Simulation summary

crystal, symmetry, case, method, γ_avg [J/m^2], average isotropic surface stress (positive = tensile) [N/m]
YPdSn, P-62m, "(10-10) surface, ending in Sn over Pd and, on the other side, ending in YPdSn over Sn", r²SCAN, 1.26, 1.3